Simulation summary

R-3m Bi2Te2Se(0001) on Fd-3m Si(100), fit 4 by r2SCAN+rVV10 with HSE06 band edges -> valence offset (film less substrate) -0.283 eV, conduction offset (film less substrate) -1.10 eV
Fm-3m Ag(111) on F-43m GaAs(111)B, fit 3 by r2SCAN+rVV10 with HSE06 band edges (remark: this method failed a lab check: a barrier's change between two metals on one substrate) -> electron barrier 0.761 eV, hole barrier 0.545 eV; vs experiment: Ag on GaAs: Schottky barrier for electrons 0.88 eV ((100) face, n-type), Schottky barrier for holes 0.63 eV (300 K, p-type)
film of hexagonal Sm(0001) on hexagonal Ru(0001) by r2SCAN+rVV10 -> work of separation 3.92 J/m², shortest distance across 2.61 Å, contact potential -1.74 eV
Y7Rh3 [P6_3mc] by r2SCAN -> volume 26.0 Å³ per atom
SrTiSi2O7 [Cmcm] by r2SCAN -> formation energy -3.22 eV per atom
Mo on Si(111) by r2SCAN -> interface energy 0.890 J/m²
film of rhombohedral NaLuS2(0001) on monoclinic Bi2Se3O10(110), fit 2 by r2SCAN+rVV10 -> work of separation 0.557 J/m², shortest distance across 2.25 Å, interface dipole -1.97 eV
CuInW2O8 [C2/c] by TASK -> theoretical excess of the least direct gap over the band gap in TASK 0.05 eV
In0.5Ga0.5P/In0.3125Al0.25Ga0.4375As0.1875P0.8125 (substrate: GaAs(001)) by HSE06 with spin–orbit coupling -> hole barrier from the first layer into the second 0.00489 eV, theoretical first layer's gap 1.94 eV, theoretical second layer's gap 2.06 eV
film of tetragonal MgGeP2(101) on hexagonal Na3As(10-10) by r2SCAN+rVV10 -> work of separation 0.781 J/m², shortest distance across 2.39 Å, interface dipole 1.57 eV
AlTaO4 [C2/m] by r2SCAN -> bulk modulus 202 GPa
film of monoclinic CuAl(001) on tetragonal BaHfN2(001) by r2SCAN+rVV10 (remark: this method failed a lab check: work of separation) -> work of separation 1.43 J/m²
P-3m1 CaMg2As2(10-11) on F-43m ZnTe(110) by r2SCAN+rVV10 with HSE06 band edges -> valence offset (film less substrate) 0.441 eV, conduction offset (film less substrate) 0.249 eV
cubic AlAs(110) on a tetragonal HgCdTe2(100) [zincblende (110)] substrate by r2SCAN+rVV10 with HSE06 band edges -> valence offset (film less substrate) -0.345 eV, conduction offset (film less substrate) 1.20 eV
film of monoclinic LaTaO4(100) on cubic Cu3VSe4(110) by r2SCAN+rVV10 -> work of separation 0.788 J/m², shortest distance across 1.88 Å, interface dipole -0.476 eV
film of cubic Ni(100) on trigonal Te(10-10) by r2SCAN+rVV10 -> shortest distance across 2.42 Å, interface dipole 0.582 eV